According to r2SCAN meta-GGA, AgPd2Mg2Sc5 (P4/mbm) has a mean Bader basin volume (Sc) of 14.2 Å³, a mean Bader basin volume (Mg) of 17.2 Å³, a mean Bader basin volume (Pd) of 37.7 Å³ and a mean Bader basin volume (Ag) of 35.6 Å³.
At the r2SCAN meta-GGA level, Sc3CrGa3Ge2 (P-62m) shows a mean Bader basin volume (Sc) of 11.8 Å³, a mean Bader basin volume (Cr) of 15.6 Å³, a mean Bader basin volume (Ga) of 19.0 Å³ and a mean Bader basin volume (Ge) of 24.7 Å³.
At the r2SCAN meta-GGA level, Sn3CoCa (I4mm) shows a mean Bader basin volume (Ca) of 15.4 Å³, a mean Bader basin volume (Co) of 17.3 Å³ and a mean Bader basin volume (Sn) of 28.1 Å³.
At the r2SCAN meta-GGA level, CeNaClF4 (C2/m) shows a mean Bader basin volume (Na) of 9.1 Å³, a mean Bader basin volume (Ce) of 15.4 Å³, a mean Bader basin volume (Cl) of 31.6 Å³ and a mean Bader basin volume (F) of 16.4 Å³.
According to r2SCAN meta-GGA, AlAg2SrSi (Imm2) has a mean Bader basin volume (Sr) of 18.8 Å³, a mean Bader basin volume (Ag) of 23.9 Å³, a mean Bader basin volume (Al) of 13.4 Å³ and a mean Bader basin volume (Si) of 25.8 Å³.
According to r2SCAN+U, Ba3Cr2ZrO9 (C2) has a mean Bader basin volume (Ba) of 20.4 Å³, a mean Bader basin volume (Cr) of 7.0 Å³, a mean Bader basin volume (Zr) of 9.8 Å³ and a mean Bader basin volume (O) of 12.1 Å³.
According to r2SCAN+rVV10, Bi6Au2Pt (P-31m) has a mean Bader basin volume (Pt) of 27.1 Å³, a mean Bader basin volume (Au) of 25.1 Å³ and a mean Bader basin volume (Bi) of 29.5 Å³.
According to r2SCAN meta-GGA, ordered W0.5Mo0.5Ni7 (P4/mmm) has a mean Bader basin volume (W) of 13.1 Å³, a mean Bader basin volume (Mo) of 12.5 Å³ and a mean Bader basin volume (Ni) of 10.8 Å³.
At the r2SCAN meta-GGA level, Ir6Mg2B (Fm-3m) shows a mean Bader basin volume (Mg) of 4.9 Å³, a mean Bader basin volume (Ir) of 18.4 Å³ and a mean Bader basin volume (B) of 5.0 Å³.
According to r2SCAN meta-GGA, Sc2GeSe (R-3m) has a mean Bader basin volume (Sc) of 11.5 Å³, a mean Bader basin volume (Ge) of 30.5 Å³ and a mean Bader basin volume (Se) of 30.1 Å³.
At the r2SCAN meta-GGA level, Gd2C3 (I-43d) shows a mean Bader basin volume (Gd) of 16.7 Å³ and a mean Bader basin volume (C) of 13.1 Å³.
At the r2SCAN meta-GGA level, L11 PtCo shows a mean Bader basin volume (Co) of 10.7 Å³ and a mean Bader basin volume (Pt) of 16.0 Å³.
According to r2SCAN meta-GGA, Zn3PtBa (Cmcm) has a mean Bader basin volume (Ba) of 29.1 Å³, a mean Bader basin volume (Pt) of 25.1 Å³ and a mean Bader basin volume (Zn) of 19.0 Å³.
According to r2SCAN+U, Fe2Ti3WP6O24 (P1) has a mean Bader basin volume (Fe) of 11.3 Å³, a mean Bader basin volume (Ti) of 7.2 Å³, a mean Bader basin volume (W) of 13.1 Å³, a mean Bader basin volume (P) of 2.8 Å³ and a mean Bader basin volume (O) of 15.4 Å³.
According to r2SCAN meta-GGA, CuV3P6O24 (R3) has a mean Bader basin volume (Cu) of 7.3 Å³, a mean Bader basin volume (V) of 6.1 Å³, a mean Bader basin volume (P) of 2.8 Å³ and a mean Bader basin volume (O) of 15.3 Å³.
At the r2SCAN meta-GGA level, alpha-zinc pyrovanadate shows a mean Bader basin volume (Zn) of 10.0 Å³, a mean Bader basin volume (V) of 7.4 Å³ and a mean Bader basin volume (O) of 15.7 Å³.
According to r2SCAN meta-GGA, YAuZn11 (C2/m) has a mean Bader basin volume (Y) of 16.2 Å³, a mean Bader basin volume (Au) of 21.4 Å³ and a mean Bader basin volume (Zn) of 14.9 Å³.
At the r2SCAN meta-GGA level, GaCo2Ti3 (P4/mmm) shows a mean Bader basin volume (Ti) of 10.6 Å³, a mean Bader basin volume (Co) of 16.9 Å³ and a mean Bader basin volume (Ga) of 19.2 Å³.
According to r2SCAN meta-GGA, CeRuAl (Pnma) has a mean Bader basin volume (Ce) of 20.0 Å³, a mean Bader basin volume (Ru) of 27.3 Å³ and a mean Bader basin volume (Al) of 10.9 Å³.
At the r2SCAN meta-GGA level, Y5Ag2In4 (Pbam) shows a mean Bader basin volume (Y) of 17.8 Å³, a mean Bader basin volume (Ag) of 27.4 Å³ and a mean Bader basin volume (In) of 33.3 Å³.
At the r2SCAN+rVV10 level, Hf3Ba2S8 (C2/m) shows a mean Bader basin volume (Ba) of 28.3 Å³, a mean Bader basin volume (Hf) of 12.3 Å³ and a mean Bader basin volume (S) of 31.8 Å³.
According to r2SCAN meta-GGA, Cu3IrY3 (C2/m) has a mean Bader basin volume (Y) of 16.8 Å³, a mean Bader basin volume (Ir) of 26.4 Å³ and a mean Bader basin volume (Cu) of 21.8 Å³.
At the r2SCAN meta-GGA level, AlPd2Sr (P63/mmc) shows a mean Bader basin volume (Sr) of 20.2 Å³, a mean Bader basin volume (Pd) of 27.9 Å³ and a mean Bader basin volume (Al) of 12.0 Å³.
At the r2SCAN+rVV10 level, TcTlNaCl6 (P-31c) shows a mean Bader basin volume (Na) of 9.2 Å³, a mean Bader basin volume (Tl) of 31.8 Å³, a mean Bader basin volume (Tc) of 12.4 Å³ and a mean Bader basin volume (Cl) of 32.5 Å³.